According to PET-OMat-S (machine-learned potential), SnGeSeTe (space group P4mm) has an atomic volume of 29.2 Å^3/atom.

According to DFT-PBEsol, SnGe (space group R3m) (+1% biaxial strain in the (0001) plane) has a cell parameter a of 4.360 Å, a c-axis lattice parameter of 42.44 Å, a mass density of 5.458 g/cm3, a mean distance to the closest neighbouring atom of 2.636 Å, a minimum first-shell distance around Sn of 2.635 Å and a longest Sn–neighbour distance in the first coordination sphere of 2.764 Å.

At the DFT-PBE level, Ba2HfPbO6 (space group P4/mmm) shows a B_0 of 127 GPa.

According to SevenNet-l3i5 (machine-learned potential), orthorhombic In3NP2 (space group No. 71) has an atomic volume of 18.6 Å^3/atom.

At the r2SCAN+rVV10 level, a nanosheet of ordered GeS1.5Se0.5 shows a computed band gap of 0.51 eV.

According to PET-OMat-S (machine-learned potential), Cd3PSb (space group Pmm2) (+1% biaxial strain in the (001) plane, other dimensions held) has an energy difference ΔE with respect to the unstrained lattice of 1.555 meV/atom and an average in-plane stress (tensile positive) of 0.868 GPa.

At the DFT-r2SCAN level, cubic perovskite CaO3Ti shows a mass density of 3.930 g/cm3, a mean distance to the closest neighbouring atom of 2.089 Å, a cell parameter a of 3.858 Å and a mean distance between the titanium site and the 6 closest atoms of 1.929 Å. When it is measured, a = 3.897 Å (cubic perovskite, high-temperature phase, above 1634 K). When CaO3Ti (perovskite, Pnma) is measured, the density is 3.98 g/cm³.

At the DFT-PBEsol level, delafossite CrCuO2 shows a computed band gap of 0.91 eV. When it is measured, the band gap is 3.2 eV.

At the DFT-PBEsol level, Co5Ge2Si3 (space group P4/mmm) (at 2 GPa) shows a net magnetization of 0.26 μ_B/atom.

At the DFT-PBEsol level, monoclinic Cd3HgS3Se (space group No. 6) ([001] axis strained uniaxially by +3%) (remark: doubtful: the gap is so narrow that the bands may be inverted) shows a directional harmonic mean hole mass ⟨1/m_h*⟩⁻¹ of 0.123 m_e.

At the DFT-PBE level, monoclinic ordered LiCl0.75Br0.25 (space group No. 12) (remark: doubtful) shows a directional harmonic mean hole mass ⟨1/m_h*⟩⁻¹ of 1.050 m_e.

At the DFT-PBE level, tetragonal Ga3In3LuMg (space group No. 115) shows a density of states within about 0.2 eV of the Fermi energy of 0.435 states/eV per atom.

According to HSEsol, monoclinic Bi4O12Ti3 (space group No. 12) (at 4 GPa) has a computed direct band gap of 3.923 eV.

According to DFT-PBEsol, orthorhombic ordered Hf0.75Zr0.25 (space group No. 25) ((010) plane strained biaxially by -1.2%) has a cell parameter a of 3.131 Å, a length of lattice vector b of 5.070 Å, a c-axis lattice parameter of 5.416 Å, a mass density of 12.10 g/cm3, a mean distance to the closest neighbouring atom of 3.110 Å and a minimum first-shell distance around Hf of 3.108 Å.

According to HSE06@PBE, rhombohedral ordered Hf0.5Zr0.5O2 (space group No. 166) has a computed direct band gap of 5.626 eV.

According to SCAN, tetragonal Bi2S2Te (space group No. 139) (at 2 GPa) has an atomic volume of 26.7 Å^3/atom.

According to DFT-PBE, Ca3BaO (space group Pm-3m) has a density of states within about 0.2 eV of the Fermi energy of 0.646 states/eV per atom.

According to DFT-r2SCAN, TiCo2 (space group P63/mmc) (remark: doubtful: it includes the strain energy of another functional's geometry) has a formation energy from the elements of -0.23 eV atom⁻¹.

According to DFT-PBE, tetragonal NPTi2 (space group No. 123) (at 9 GPa) has a density of states within about 0.2 eV of the Fermi energy of 0.542 states/eV per atom and an average Fermi velocity of 5.385 10⁵ m/s.

At the DFT-PBE level, B2 CoGa (space group No. 221) (+1.6% [111] uniaxial strain, lateral dimensions fixed) shows a mean distance to the closest neighbouring atom of 2.500 Å, a minimum first-shell distance around Co of 2.500 Å and a longest Co–neighbour distance in the first coordination sphere of 2.535 Å.

At the DFT-PBE level, SnGe3Si2N8 (space group Pm) shows a CBM effective mass of 0.31 m_e.

According to DFT-PBE, orthorhombic ordered Ta0.5Nb0.5C (space group No. 44) (in the unit cell of TaNbN2) has a density of states within about 0.2 eV of the Fermi energy of 0.749 states/eV per atom and an average Fermi velocity of 3.521 10⁵ m/s.

At the PBEsol+D3(BJ) level, orthorhombic AlAsBiGa (space group No. 25) ([001] axis strained uniaxially by -1%) shows a computed band gap of 0.00 eV.

At the DFT-PBEsol level, orthorhombic ordered Sn0.5Si0.5O2 (space group No. 65) (at 3 GPa) shows a CBM effective mass of 0.28 m_e.